compound, symmetry, theory, result
CsSc5S8, "C2/m, no. 12", r2SCAN meta-GGA, mean vibrational wavenumber of the Cs sublattice 53 1/cm; mean vibrational wavenumber of the Sc sublattice 213 1/cm; mean vibrational wavenumber of the S sublattice 236 1/cm
MgH2Se2O8, P21/c, r2SCAN meta-GGA, mean vibrational wavenumber of the Mg sublattice 304 1/cm; mean vibrational wavenumber of the H sublattice 1607 1/cm; mean vibrational wavenumber of the Se sublattice 335 1/cm; mean vibrational wavenumber of the O sublattice 456 1/cm
double perovskite Sr2NdBiO6, -, r2SCAN meta-GGA, mean vibrational wavenumber of the Sr sublattice 128 1/cm; mean vibrational wavenumber of the Nd sublattice 147 1/cm; mean vibrational wavenumber of the Bi sublattice 163 1/cm; mean vibrational wavenumber of the O sublattice 359 1/cm
KH3F4, "R-3c, no. 167", r2SCAN meta-GGA, mean vibrational wavenumber of the K sublattice 122 1/cm; mean vibrational wavenumber of the H sublattice 1562 1/cm; mean vibrational wavenumber of the F sublattice 227 1/cm
Ni2HfSnO6, "R3, no. 146", r²SCAN+U, mean vibrational wavenumber of the Ni sublattice 222 1/cm; mean vibrational wavenumber of the Hf sublattice 156 1/cm; mean vibrational wavenumber of the Sn sublattice 214 1/cm; mean vibrational wavenumber of the O sublattice 453 1/cm
VO2, Pbca, r²SCAN+U, mean vibrational wavenumber of the V sublattice 315 1/cm; mean vibrational wavenumber of the O sublattice 448 1/cm
Sr2InHfO6, "P2_1/c, no. 14", r2SCAN meta-GGA, average phonon wavenumber 265 1/cm; equivalent Debye temperature for the first phonon frequency moment 509 K; maximum phonon gap 58 1/cm; zero-point energy correction 49.3 meV/atom; heat capacity per unit mass at constant volume and 298 K 0.375 J g⁻¹ K⁻¹
ordered PtSe1.5S0.5, "P-3m1, no. 164", r²SCAN+rVV10, average phonon wavenumber 187 1/cm; equivalent Debye temperature for the first phonon frequency moment 359 K; maximum phonon gap 55 1/cm; zero-point energy correction 34.8 meV/atom; heat capacity per unit mass at constant volume and 298 K 0.210 J g⁻¹ K⁻¹